BiAu3S3 (R3c) by r2SCAN → formation energy -0.20 eV per atom